Task: estimate the r2SCAN meta-GGA result for the sodium strontium ruthenium oxide NaSrRu2O8 (I-4).
Answer: dNN(Ru–O) 1.75 Å, dNN(Na–O) 2.56 Å and dNN(Sr–O) 2.57 Å

Q: What does r2SCAN meta-GGA give for the Mg-Ir-Pd compound Mg4IrPd3 (P4/mmm)?
A: The dNN(Mg–Ir) is 2.67 Å and the dNN(Mg–Pd) is 2.71 Å.